DFT results

| Crystal | Symmetry | System | Functional | Result |
|---|---|---|---|---|
| TaWTiRu | F-43m | on the lattice of TaWMoRu | DFT (PBEsol) | softest optical mode frequency at q = 0 (negative if unstable) 156.0 cm^-1 |
| Al2Cd2ZnSe6 | P1 | - | SevenNet-0 (machine-learned potential) | Hill shear modulus 15.06 GPa; VRH-averaged elastic modulus E 38.25 GPa; highest zone-center phonon frequency of the computed cell 324.5 cm^-1; Zn3Al2Se6–Cd3Al2Se6 mixing energy (R3 endmembers as reference) 1.458 meV atom⁻¹; Hill-averaged Poisson ratio 0.270; longitudinal sound velocity vl (polycrystalline) 3.248 km s⁻¹ |
| Sr2Ag2SeTeF2 | P4mm | - | r2SCAN meta-GGA | electron effective mass 0.28 m0 |
| MoNb3C2N2 | Pmm2 | - | HSE12+SOC | DOS within ~0.2 eV of EF 0.312 states/eV per atom |